Simulation summary

Crystal & Symmetry & Case & Theory & Result \\
\hline
LiNbO3-type LiTaO$_3$ & - & Ce substitutional on Ta & DD-RSH-CAM & d$_{min}$(Ce–O), q = -2 2.22 angstrom; cerium displacement from the lattice site in the -2 charge state 0.10 angstrom \\
Aurivillius-phase SrBi2Ta2O9 & Cmc21 & Ce on Sr's site & DFT-HSE06 & d$_{min}$(Ce–O), q = +2 2.20 angstrom; cerium displacement from the lattice site in the +2 charge state 0.13 angstrom; d$_{min}$(Ce–O), q = +1 2.41 angstrom; cerium displacement from the lattice site in the +1 charge state 0.03 angstrom \\